First-principles data

formula & symmetry & case & method & result \\
\hline
Cr2UTcO8 & Cmmm, No. 65 & - & HSE06 & computed band gap 1.28 eV \\
SrCaLa2Pt & P4/mmm, No. 123 & - & r2SCAN & bandwidth of hyperbolic dispersion 0.00 eV; mean imaginary dielectric constant ε₂ due to interband transitions at wavelengths of 800 to 2500 nm 28 \\
Y4RhIr3 & P4/mmm & - & r2SCAN & number of electrons in occupied 4d states per Y atom 2.1; DOS-weighted average of E − EF over occupied Y 4d states -2.78 eV; number of electrons in occupied 4d states per Rh atom 8.4; DOS-weighted average of E − EF over occupied Rh 4d states -2.32 eV; number of electrons in occupied 5d states per Ir atom 8.1; DOS-weighted average of E − EF over occupied Ir 5d states -2.59 eV \\
PdSe6Cl2 & P21/c, No. 14 & - & r2SCAN+rVV10 & hull distance 7 meV atom⁻¹; cohesive energy 2.86 eV/atom; theoretical density 4.64 g/cm^3 \\
Zr2Pd2Cu2InAl & P-4m2, No. 115 & - & r2SCAN & Re εr at 633 nm wavelength -0.20; imaginary part of the dielectric function at 633 nm 13 \\
Y3Ga2Si3 & Cmcm, No. 63 & - & r2SCAN & average volume per atom 20.4 Å3/atom \\
YCu2Al & P63/mmc, No. 194 & - & r2SCAN & L* 78; a* coordinate in CIELAB color space -4; CIE 1976 b* coordinate 14; chroma C* 14 \\
LaY4 & I4/m & - & r2SCAN & spectral reflectance R(λ) at 450 nm 54 %; spectral reflectance R(λ) at 550 nm 58 %; spectral reflectance R(λ) at 633 nm 58 %; spectral reflectance R(λ) at 650 nm 59 % \\
NbMoRhIr & Pmmm & 193Ir Mössbauer spectrum & r2SCAN & Ir IS vs. Ir metal 1.32 mm/s \\
Cs2UF8 & Imm2, No. 44 & - & r2SCAN shifted to the HSE06 gap & refractive index n (λ → ∞) 1.61; ε_inf 2.60; 589 nm refractive index 1.65; Δn (long-wavelength limit) 0.046; birefringence at 589 nm 0.051; Abbe number (νd) 25 \\
YNiBi2 & P4/nmm, No. 129 & - & r2SCAN & density of states at the Fermi level 0.54 per eV per atom \\
Zr3Nb2Ge3 & P63/mcm, No. 193 & - & r2SCAN & spectral reflectance R(λ) at 450 nm 49 %; spectral reflectance R(λ) at 550 nm 53 %; spectral reflectance R(λ) at 633 nm 54 %; spectral reflectance R(λ) at 650 nm 54 % \\
C32H28Cl2CuN4O2 & P-1, No. 2 & - & r2SCAN+rVV10 & heat of formation -0.10 eV/atom \\
Ho2RhIn8 & P4/mmm, No. 123 & - & r2SCAN & holmium 5d density of states at the Fermi energy per eV per holmium atom 0.45; rhodium 4d density of states at the Fermi energy per eV per rhodium atom 0.39; indium 5s density of states at the Fermi energy per eV per indium atom 0.085; indium 5p density of states at the Fermi energy per eV per indium atom 0.23 \\
BaNiS2 & Cmcm, No. 63 & - & r2SCAN & elastic tensor component C44 16.2 GPa; elastic tensor component C55 22.1 GPa; elastic tensor component C66 31.6 GPa \\
KNaCd2Br6 & R3, No. 146 & - & r2SCAN+rVV10 & conduction-band density-of-states effective mass 0.36 m0; effective density of states at the conduction band edge at 300 K 5.4e+18 per cm³; gap to the next-higher conduction band 3.18 eV; effective mass of holes 2.1 m0; valence-band density-of-states effective mass 7.8 m0; hole effective density of states (Nv) at 300 K 5.5e+20 per cm³ \\